Q: What does r²SCAN shifted to the HSE06 gap give for rhombohedral Zn3FeCr8S16 (No. 160)?
A: The long-wavelength refractive index is 2.72, the ε_inf is 7.40, the real refractive index (589 nm) is 3.27, the Δn(λ → ∞) is 0.055, the birefringence at a wavelength of 589 nm is 0.460 and the photon energy at which the direct absorption coefficient reaches 1 μm⁻¹ is 2.05 eV.

Task: estimate the r2SCAN meta-GGA result for tetragonal BaAgIn5 (No. 123).
Answer: intraband plasma frequency 5.42 eV, rms electron group velocity at EF 8.15 ×10⁵ m/s, ρ0λ product 14.8 ×10⁻¹⁶ Ω m², min. plasma freq. 4.60 eV, highest plasma frequency ωp in any direction 5.78 eV and figure of merit ρλ along the optimal transport axis 13.4 ×10⁻¹⁶ Ω m²

Task: estimate the r²SCAN+rVV10 result for triclinic C11H15BO3 (No. 2).
Answer: avg. Bader charge (C) 0.01 e, avg. Bader charge (H) 0.11 e, avg. Bader charge (B) 2.30 e and avg. Bader charge (O) -1.35 e

Task: estimate the r2SCAN meta-GGA result for tetragonal LaVNiP2 (No. 119).
Answer: mean ε2 over 800–2500 nm (interband only, no Drude term) 23